| compound | case | method | remark | result |
|---|---|---|---|---|
| reduced-density amorphous InGaZnO4 (ρ = 4.75 g cm⁻³) | O atom (neighbours Ga at 1.83 Å (which has 4 O), Zn at 2.03 Å (4 O), In at 2.08 Å (4 O); 2.61 Å from the defect) at interstitial H (charge -1; as H on metal; nearest metals Zn at 1.7 Å, In at 2.1 Å, Zn at 2.9 Å, In at 2.9 Å and Ga at 3.3 Å) | r2SCAN ΔSCF | not checked against measurements; a learned potential made the glass; usually not the lowest form at this charge; without the cell's charged background, about 0.2 eV higher per unit of positive charge | ΔBE(O 1s) relative to the O mean in the defect-free film -0.57 eV |
| a-La2O3 on a-SiO2 | O atom (bonded to 5 La at 2.35 to 2.96 Å; 4.4 Å into the amorphous La2O3 from the interface) in a stack | r2SCAN ΔSCF on HSE06 geometries | atoms' shifts narrowly missed their lab check; one small model of the interface | O 1s core-electron binding energy shift (ΔCEBE), with the a-La2O3 interior average set to zero 0.16 eV |
| β-gallium(III) oxide | aluminum at the gallium position, charge 0, on the Ga site with 6 O at 1.94 to 2.07 Å, atom: O with 2 Ga at 1.84 to 1.95 Å and 1 Al at 1.88 Å, 1.9 Å from the defect | HSE06 ΔSCF on r2SCAN geometries | such values missed their lab check | O 1s binding energy shift with respect to the corresponding site in the pristine bulk -0.01 eV; ΔEB(O 1s) relative to the perfect-crystal O site average -0.24 eV |
| a-In-Ga-O (cation ratio In:Ga = 1:1) | O atom (neighbours In at 2.16 Å (which has 6 O), In at 2.16 Å (6 O), In at 2.22 Å (5 O), In at 2.32 Å (4 O); 3.7 Å from the defect) at an O vacancy (charge 0; the missing O was bonded to 4 In; nearest metals In at 1.7 Å, In at 2.1 Å, In at 2.5 Å, In at 2.6 Å and Ga at 3.8 Å) | HSE06 ΔSCF on r2SCAN geometries | not checked against measurements; a learned potential made the glass; includes a lasting rearrangement of the glass | ΔBE(O 1s) relative to the O mean in the defect-free film -0.26 eV |